Calculated properties

| compound | functional | Hirshfeld partial charge on the Sc atom of the first product [e] | length of the new silicon–chlorine bond in the second reaction product [Å] | Mayer's bond order for the new silicon-chlorine bond in the second-listed product | charge on the silicon centre in the second product by Hirshfeld partitioning [e] |
|---|---|---|---|---|---|
| abstraction ScCl3(g) + SiCl3(g) → ScCl2(g) + SiCl4(g) | ωB97X-D3(BJ) | 0.66 | 2.02 | 1.25 | 0.34 |